DFT results

With DFT-r2SCAN, we obtain for a-HfO₂ with a NiRu overlayer (remark: a learned potential made the glass; this method failed a lab check: effective work function on HfO₂) an effective work function of 4.38 eV.
With r²SCAN+rVV10 with HSE06 band edges, we obtain for the LaCrO₃(100)/AlGaAs₂(112) [zincblende (110)] interface an Ev(LaCrO₃) - Ev(AlGaAs₂) of -2.53 eV and an Ec(LaCrO₃) - Ec(AlGaAs₂) of 0.124 eV.
Calculations on ScAl₃C₃(0001) on ZnAl₂O₄(111) with r²SCAN+rVV10 yield a minimum interfacial distance of 1.90 angstrom.
Calculations on Pb₂ZrTiO₆(110) [perovskite (100)] on AgLaOS(001) with r²SCAN+rVV10 yield a minimum interfacial distance of 2.39 angstrom and an interfacial dipole of 0.335 eV.